{"compound": "CuRhLi", "space_group": "P3m1", "method": "DFT-PBE", "enthalpy of formation [eV atom⁻¹]": -0.07}